DFT results

isolated Cu⁰–Rb⁰ atom pair, lowest state found, repulsive part of V(R), classical collision of moving Rb with stationary Cu, lab-frame projectile energy | scalar-relativistic r2SCAN (remark: not checked against measurements) | Sn(E = 234 eV): 438 eV Å² | Sn(E = 703 eV): 824 eV Å² | Sn(E = 2345 eV): 1560 eV Å² | Sn(E = 7035 eV): 2430 eV Å²
isolated Be⁰–O⁰ atom pair, lowest state found, repulsive part of V(R), classical collision of moving O with stationary Be, lab-frame projectile energy | scalar-relativistic r2SCAN (remark: not checked against measurements) | Sn(E = 278 eV): 138 eV Å² | Sn(E = 833 eV): 176 eV Å² | Sn(E = 2775 eV): 204 eV Å² | Sn(E = 8326 eV): 190 eV Å²
isolated Rb⁰–Y⁰ atom pair, lowest state found, repulsive part of V(R), classical collision of moving Y with stationary Rb, lab-frame projectile energy | scalar-relativistic r2SCAN (remark: not checked against measurements) | Sn(E = 204 eV): 532 eV Å² | Sn(E = 612 eV): 952 eV Å² | Sn(E = 2040 eV): 1620 eV Å² | Sn(E = 6121 eV): 2540 eV Å²
isolated Al⁰–Ni⁰ atom pair, lowest state found, repulsive part of V(R), classical collision of moving Ni with stationary Al, lab-frame projectile energy | scalar-relativistic r2SCAN (remark: not checked against measurements) | Sn(E = 318 eV): 383 eV Å² | Sn(E = 953 eV): 697 eV Å² | Sn(E = 3175 eV): 1130 eV Å² | Sn(E = 9526 eV): 1560 eV Å²
isolated In⁰–Pb⁰ atom pair, lowest state found, repulsive part of V(R), classical collision of moving In with stationary Pb, lab-frame projectile energy | scalar-relativistic r2SCAN (remark: not checked against measurements) | Sn(E = 155 eV): 419 eV Å² | Sn(E = 466 eV): 836 eV Å² | Sn(E = 1554 eV): 1610 eV Å² | Sn(E = 4662 eV): 2720 eV Å²
isolated S⁰–Xe⁰ atom pair, lowest state found, repulsive part of V(R), classical collision of moving Xe with stationary S, lab-frame projectile energy | scalar-relativistic r2SCAN (remark: not checked against measurements) | Sn(E = 510 eV): 762 eV Å² | Sn(E = 1529 eV): 1350 eV Å² | Sn(E = 5095 eV): 2210 eV Å² | Sn(E = 15286 eV): 3160 eV Å²
isolated Li⁰–C⁰ atom pair, lowest state found, repulsive part of V(R), classical collision of moving Li with stationary C, lab-frame projectile energy | scalar-relativistic r2SCAN (remark: not checked against measurements) | Sn(E = 158 eV): 54.6 eV Å² | Sn(E = 473 eV): 70.8 eV Å² | Sn(E = 1578 eV): 74.0 eV Å² | Sn(E = 4733 eV): 56.9 eV Å²
isolated Rb⁰–Pb⁰ atom pair, lowest state found, repulsive part of V(R), classical collision of moving Rb with stationary Pb, lab-frame projectile energy | scalar-relativistic r2SCAN (remark: not checked against measurements) | Sn(E = 141 eV): 336 eV Å² | Sn(E = 424 eV): 628 eV Å² | Sn(E = 1412 eV): 1180 eV Å² | Sn(E = 4237 eV): 1930 eV Å²
an isolated pair of neutral Ne and As atoms, lowest electronic state found, classical scattering by the repulsive part of the potential, Ne striking As at rest, by laboratory energy | scalar-relativistic r2SCAN (remark: not checked against measurements) | Sn(E = 127 eV): 116 eV Å² | Sn(E = 381 eV): 210 eV Å² | Sn(E = 1269 eV): 334 eV Å² | Sn(E = 3808 eV): 454 eV Å²
isolated Zr⁰–Cs⁰ atom pair, lowest state found, repulsive part of V(R), classical collision of moving Cs with stationary Zr, lab-frame projectile energy | scalar-relativistic r2SCAN (remark: not checked against measurements) | Sn(E = 246 eV): 703 eV Å² | Sn(E = 737 eV): 1300 eV Å² | Sn(E = 2457 eV): 2300 eV Å² | Sn(E = 7371 eV): 3680 eV Å²
an isolated pair of neutral Na and Se atoms, lowest electronic state found, classical scattering by the repulsive part of the potential, Se striking Na at rest, by laboratory energy | scalar-relativistic r2SCAN (remark: not checked against measurements) | Sn(E = 444 eV): 459 eV Å² | Sn(E = 1331 eV): 810 eV Å² | Sn(E = 4435 eV): 1330 eV Å² | Sn(E = 13305 eV): 1810 eV Å²
isolated P⁰–Kr⁰ atom pair, lowest state found, repulsive part of V(R), classical collision of moving Kr with stationary P, lab-frame projectile energy | scalar-relativistic r2SCAN (remark: not checked against measurements) | Sn(E = 371 eV): 577 eV Å² | Sn(E = 1112 eV): 983 eV Å² | Sn(E = 3705 eV): 1570 eV Å² | Sn(E = 11116 eV): 2200 eV Å²